{"compound": "triclinic RuC₄O₄F₆", "space_group": "P1̄", "method": "r²SCAN+rVV10", "avg. Bader vol. (Ru) [Å³]": 13.6, "avg. Bader vol. (C) [Å³]": 3.8, "avg. Bader vol. (O) [Å³]": 14.9, "avg. Bader vol. (F) [Å³]": 14.8}
{"compound": "tetragonal NiGePoO", "space_group": "P4/nmm", "method": "r²SCAN with spin–orbit coupling", "local orbital moment on Ni for spin quantisation along the c axis [μB]": 0.006, "m_orb(Ni) for M ∥ a [μB]": 0.018}
{"compound": "orthorhombic LiPtInO₄", "space_group": "Imma", "method": "r2SCAN meta-GGA", "ΔE_hull [meV atom⁻¹]": 47, "energy of cohesion [eV atom⁻¹]": 4.44, "density ρ [g/cm³]": 7.29, "ΔE_f with SOC [eV atom⁻¹]": -1.445}
{"compound": "tetragonal HfTiGa₂", "space_group": "I4₁md", "method": "r2SCAN meta-GGA", "Ga–Ga nearest-neighbor distance [Å]": 2.49, "nearest-neighbour bond length d(Hf–Ga) [Å]": 2.69, "nearest-neighbour bond length d(Ti–Ga) [Å]": 2.73}
{"compound": "MnTaS4", "space_group": "C2/m", "method": "r²SCAN+rVV10", "R(450 nm) [%]": 36, "R(550 nm) [%]": 38, "R(633 nm) [%]": 36, "R(650 nm) [%]": 36}
{"compound": "orthorhombic YZr₄N₆", "space_group": "Cmcm", "method": "r2SCAN meta-GGA", "bulk elastic modulus [GPa]": 217}
{"compound": "La2NiMnO6", "space_group": "P21/c", "method": "r²SCAN+U shifted to the HSE06 gap", "refractive index approximately perpendicular to (001) at a wavelength of 589 nm": 2.50, "refractive index along the b axis at 589 nm": 2.51, "n(589 nm) at 6° from the a axis": 2.54}
{"compound": "orthorhombic C₃H₁₀CdCl₂O₂S", "space_group": "Pna2₁", "method": "r²SCAN+rVV10", "G [GPa]": 6.8, "Young modulus [GPa]": 17.5, "Poisson's ratio ν": 0.30, "density ρ [g/cm³]": 2.22, "modulus of hydrostatic compression [GPa]": 14.2, "universal anisotropic index": 0.56}
{"compound": "rhombohedral Ba₆AuIn", "space_group": "R3̄", "method": "r2SCAN meta-GGA", "Bader partial charge averaged over Ba sites [e]": 0.74, "Bader partial charge averaged over Au sites [e]": -2.17, "Bader partial charge averaged over In sites [e]": -2.19}
{"compound": "Sb4O5F2", "space_group": "P21/c", "method": "r²SCAN+rVV10 shifted to the HSE06 gap", "n(589 nm) at 32° from the a axis": 2.03, "refractive index along the b axis at 589 nm": 2.03, "refractive index n for 589 nm light polarised at 37° to the c axis": 2.15}
{"compound": "orthorhombic Mg₆Ga₅Al", "space_group": "Immm", "method": "r2SCAN meta-GGA", "volume per atom [Å³/atom]": 18.5}
{"compound": "hexagonal Hf₃Au₄Ge₂", "space_group": "P6̄2m", "method": "r2SCAN meta-GGA", "magnitude of the Ge quadrupole coupling constant [MHz]": 34.5, "maximum germanium nuclear quadrupole resonance (NQR) frequency [MHz]": 5.75}
{"compound": "orthorhombic Pd₃Ge", "space_group": "Pnma", "method": "r2SCAN meta-GGA", "unscreened free-carrier plasma energy ħω_p [eV]": 2.51, "minimum unscreened ħω_p over polarizations [eV]": 2.39, "plasmonic quality factor −ε_1/ε_2 at 633 nm": 0.16, "solar-weighted absorptance of an optically thick sample [%]": 40, "visible light transmission (VLT) through a 10 nm film [%]": 23, "hyperbolic bandwidth [eV]": 0.00}
{"compound": "Rb2GeF6", "space_group": "P-3m1", "method": "r2SCAN meta-GGA", "enthalpy of formation [eV atom⁻¹]": -3.00}
{"compound": "C17H11NO4", "space_group": "P-1", "method": "r²SCAN+rVV10", "splitting of the top two valence bands [eV]": 0.08}
{"compound": "rhombohedral GeSb₂Te₄", "space_group": "R3m", "method": "r²SCAN+rVV10", "in-plane electron effective mass m*_ab [m_e]": 0.23, "m_e* along c [m_e]": 0.89}
{"compound": "tetragonal Mn₅Co", "space_group": "P4/mmm", "method": "r2SCAN meta-GGA", "Co magnetic moment [μB]": 1.73}
{"compound": "tetragonal CrFe₃Rh₄", "space_group": "P4/mmm", "method": "r2SCAN meta-GGA", "nearest-neighbour bond length d(Fe–Rh) [Å]": 2.58, "nearest-neighbour bond length d(Cr–Rh) [Å]": 2.63}
{"compound": "orthorhombic Ca₂PaN₃", "space_group": "Immm", "method": "r²SCAN shifted to the HSE06 gap", "long-wavelength refractive index": 2.52, "high-frequency dielectric constant": 6.36, "n(589 nm)": 2.70, "static electronic birefringence": 0.207, "Δn at 589 nm": 0.271, "lowest photon energy with direct absorption coefficient α_dir ≥ 1 μm⁻¹ [eV]": 2.78}
{"compound": "monoclinic Rb₃Bi₂SbTe₆", "space_group": "C2/m", "method": "r²SCAN+rVV10", "enthalpy of formation [eV atom⁻¹]": -0.69}
{"compound": "cubic Mg₂Pd₆H", "space_group": "Fm3̄m", "method": "r2SCAN meta-GGA", "Pd 4d projected DOS at the Fermi level (states/eV per Pd atom)": 0.81, "H 1s projected DOS at the Fermi level (states/eV per H atom)": 0.065}
{"compound": "monoclinic W₂O₃(PO₄)₂", "space_group": "P2₁/m", "method": "HSE06 hybrid DFT", "calculated band gap [eV]": 3.83}
{"compound": "orthorhombic Ca₄InGa₃", "space_group": "Pmm2", "method": "r2SCAN meta-GGA", "imaginary dielectric function ε_2 (interband only) at 3 eV": 8.3, "imaginary dielectric function ε_2 (interband only) at 5 eV": 5.4}
{"compound": "cubic ScAgAuGa", "space_group": "F4̄3m", "method": "r2SCAN meta-GGA", "avg. Bader vol. (Sc) [Å³]": 10.7, "avg. Bader vol. (Ag) [Å³]": 19.6, "avg. Bader vol. (Au) [Å³]": 24.0, "avg. Bader vol. (Ga) [Å³]": 15.9}
{"compound": "tetragonal MgPd₂Ag", "space_group": "P4/mmm", "method": "r2SCAN meta-GGA", "Bader partial charge averaged over Mg sites [e]": 1.60, "Bader partial charge averaged over Pd sites [e]": -0.70, "Bader partial charge averaged over Ag sites [e]": -0.21}
{"compound": "orthorhombic Ca₂HfSe₄", "space_group": "Pbam", "method": "r²SCAN+rVV10", "calculated min. direct gap (incl. SOC) [eV]": 1.23}
{"compound": "orthorhombic Fe₂Pd₄Pt", "space_group": "Immm", "method": "r2SCAN meta-GGA", "Bader partial charge averaged over Fe sites [e]": 0.75, "Bader partial charge averaged over Pd sites [e]": -0.24, "Bader partial charge averaged over Pt sites [e]": -0.55}
{"compound": "Nd2(CN2)3", "space_group": "C2/m", "method": "r2SCAN meta-GGA", "volume per atom [Å³/atom]": 14.2}
{"compound": "HfNbSi2", "space_group": "Pmc21", "method": "r2SCAN meta-GGA", "D(E_F) with spin-orbit interaction [per eV per atom]": 0.42, "cohesion energy calculated with SO coupling [eV atom⁻¹]": 6.14}
{"compound": "tetragonal Tl₄WO₅", "space_group": "I4/m", "method": "r2SCAN meta-GGA", "Bader partial charge averaged over Tl sites [e]": 0.71, "Bader partial charge averaged over W sites [e]": 3.11, "Bader partial charge averaged over O sites [e]": -1.19}
{"compound": "trigonal NaHgNpBr₆", "space_group": "P312", "method": "r²SCAN+U", "nearest-neighbour bond length d(Hg–Br) [Å]": 2.85, "nearest-neighbour bond length d(Np–Br) [Å]": 2.91, "nearest-neighbour bond length d(Na–Br) [Å]": 2.93}
{"compound": "Ca2NiRuSn4", "space_group": "Amm2", "method": "r2SCAN meta-GGA", "enthalpy of formation [eV atom⁻¹]": -0.46}